DFT results

Sr4NaB3N6 in Im-3m, keeping the NaBa4B3N6 lattice by DFT-r2SCAN → calculated smallest direct gap 2.695 eV
Ca2Si3 in C2/m by DFT-PBEsol → min. optical phonon freq. at Γ (imag. as negative) -93.75 cm⁻¹